Calculated properties

orthorhombic Au8In2Ge(0 0 1) surface (space group Immm), 11.8-Å-thick slab; TM (remark: doubtful); DOS near E_F (about ±0.2 eV) 0.389 states/eV per atom
Sr2TeH2 (space group I4/mmm); DFT (PBEsol); volume 21.7 Å3/atom
Cu4Al, (110) film, about 12 Å thick ({210} on the underlying cubic axes), with Pt for the outermost Cu; hybrid DFT (HSE06); work function 4.74 eV
trigonal Au2ZnGa2(0001) surface (space group P-3m1), 15.8-Å-thick slab; DFT (r2SCAN); surface energy σ 0.65 J/m²
monoclinic MgGeO3 (space group P21/m), two-dimensional crystal, layer number N = 1; r2SCAN+rVV10 (remark: doubtful: it includes the strain energy of another functional's geometry); enthalpy of formation -2.33 eV per atom
WMoAl10 (space group P312), Sn substituting for Al (site 1 of 5), 1 in 30; PET-OMat-S (machine-learned potential); substitutional energy 1.31 eV
trigonal MgCd4Hg3S8 (space group P3m1); DFT (r2SCAN); a 4.158 angstrom; cell parameter along the c axis 27.03 angstrom
tetragonal Sr2ScO3F (space group P4/nmm); hybrid DFT (HSE06); computed smallest direct gap 5.519 eV
Ru3Co2Cu (space group Amm2), (010) surface, 3.9 Å film; DFT (r2SCAN) (remark: doubtful); work function 4.34 eV
SrPd2Si2, thin (100)-oriented layer, thickness ≈ 8 Å, Zn substituted for the outermost Pd; HISS+SOC; DOS near E_F (about ±0.2 eV) 0.261 states/eV per atom
orthorhombic Sc3BiTe2 (space group Immm); DFT (r2SCAN); enthalpy of formation -1.15 eV per atom
monoclinic MgCdZnO3 (space group C2/m); SevenNet-0 (machine-learned potential); enthalpy of formation -1.66 eV per atom